DFT results

beta-silicon nitride (space group #176), under an applied pressure of 3 GPa
functional: optB88-vdW
harmonic mean of the directional hole effective masses: 1.014 m₀